scalar-relativistic PBE0 predicts that the lanthanum–rhenium neutral-atom pair in isolation (for the lowest-energy unrestricted determinant found) (remark: unlike r2SCAN's) has a net number of unpaired spins (0.7 Å apart) of 6 and a net number of unpaired spins (0.8 Å apart) of 2. scalar-relativistic Hartree-Fock gives the lutetium–lead neutral-atom pair in isolation (for the lowest-energy unrestricted determinant found) (remark: unlike r2SCAN's) a net number of unpaired spins (0.7 Å apart) of 3, a net number of unpaired spins (0.8 Å apart) of 3, a net number of unpaired spins (1.2 Å apart) of 3 and a net number of unpaired spins (2.4 Å apart) of 3.